ScPdP (space group Pnma) by MACE-MPA-0 (machine-learned potential) → compression modulus 143 GPa
Zn3Mg2S5 (space group #5) by PBEsol → compression modulus 69 GPa
MgVO3 (space group Cmcm) by PET-OMat-S+D3(BJ) (machine-learned potential) → compression modulus 113 GPa
Cu2MnMgS4 (space group #121) by PET-OMat-S (machine-learned potential) → compression modulus 67 GPa
PdZrSc2 (space group #123) by SevenNet-0 (machine-learned potential) (remark: doubtful: it relaxed to a cell whose proportions differ from the given one's by over 8%) → compression modulus 72 GPa
Co8NiFeMn10 (space group #139) by PET-OMat-S (machine-learned potential) → compression modulus 162 GPa
CaBaAs2 (space group #187) by PET-OMat-S+D3(BJ) (machine-learned potential) → compression modulus 40 GPa
Mo2VTi2 (space group #166) by MACE-MPA-0 (machine-learned potential) → compression modulus 158 GPa
BeHg3S4 (space group I-42m) by PET-OMat-S (machine-learned potential) → compression modulus 58 GPa
AgAu2Y3Cd2Mg (space group #38) by r²SCAN → compression modulus 80 GPa
Hg2ZnMgSeTe3 (space group #25) by MACE-MPA-0 (machine-learned potential) → compression modulus 37 GPa
Ir2RuTiO8 (space group #44) by r²SCAN → compression modulus 279 GPa
Ag2Li4NaKI8 (space group #8) by r²SCAN → compression modulus 15 GPa
Ca2RhIn3 (space group P63/mmc) by PET-OMat-S (machine-learned potential) → compression modulus 55 GPa
GaInZn2Sr (space group #44) by MACE-MPA-0 (machine-learned potential) → compression modulus 44 GPa
SnZnRhIr (space group #216) by PBEsol → compression modulus 208 GPa
Cr3Mn5W4Ge2Si2 (space group #42) by MACE-MPA-0 (machine-learned potential) → compression modulus 175 GPa
WMn2 (space group P63/mmc) by HSE06 → compression modulus 337 GPa
Cs2K2CdP2 (space group R-3m) by PBEsol → compression modulus 16 GPa
GaIr3Y2 (space group #194) by PET-MAD-S 1.6 (machine-learned potential) → compression modulus 158 GPa
Cu5Ti (space group #216) by PBEsol → compression modulus 162 GPa
Ag2Ge4As5P (space group #1) by SevenNet-0 (machine-learned potential) → compression modulus 48 GPa
NbZr4N4 (space group #87) by PET-MAD-S 1.6 (machine-learned potential) → compression modulus 208 GPa
Zn4As5P3 (space group #1) by PET-OMat-S+D3(BJ) (machine-learned potential) → compression modulus 63 GPa